* tetragonal europium nickel arsenide (EuNi2As2) (I4/mmm), +0.8% biaxial strain parallel to (001): DFT (PBE) maximum atom-resolved spin moment 6.477 μB, energy relative to the unstrained structure 0.815 meV/atom, average in-plane normal stress (+ tensile, − compressive) 1.047 GPa